Calculated properties

CoPd2Se2 (cobalt palladium selenide) in Ibam, (110) facet, terminated by a half-occupied layer of Se, with Pd beneath by r²SCAN → WF 4.9 eV
Cs3Pr2PmS6 (cesium praseodymium promethium sulfide) in C2/m, Mn-for-Pm substitution (Mn_{Pm}), defect formation energy minimized over growth conditions by r2SCAN+rVV10 with HSE06 band edges → midgap formation energy 1.31 eV
β-TiPt, (100) facet, terminated by a half-occupied layer of Pt, with Ti beneath by r²SCAN → surface energy σ 1.5 J m-2
ordered Ge0.5Si0.5O2 in P3_121, (01-11) facet, terminated by a half-occupied layer of GeO2, with GeO2 and Si beneath, from the bulk band edges by HSE06 → electron affinity (EA) 2.6 eV